Task: estimate the RPBE//r²SCAN+rVV10 result for the reaction N(surface) + 3 HF(g) → 3 F(surface) + NH3(g) on initially bare GaN(10-10), after replacing 1.0 N per nm² by 3 F each (0.99 nm² cell) (remark: not checked against measurements).
Answer: mean energy of reaction for building up this coverage from zero -3.62 eV

Task: estimate the HSE06//r²SCAN+rVV10 result for the reaction H2S(g) → S(surface) + H2(g) on clean p(2×2)-reconstructed Si(100) surface with asymmetric (buckled) dimers after uptake of 3.4 S atoms/nm² (surface unit cell of 1.18 nm²) (remark: r2SCAN+rVV10 missed its lab check on metals; a rebuilt layer, which a real surface needn't reach).
Answer: mean energy of reaction for building up this coverage from zero -1.35 eV